Simulation summary

Crystal  Symmetry  Functional  Remark  E$_{mix}$ (ref. Y$_{4}$BiTe$_{3}$ and Y$_{4}$BiS$_{3}$, both Cmmm) [meV per atom]
Y8Bi2TeS5  Immm  OFR2  doubtful: it includes the strain energy of another functional's geometry  71.63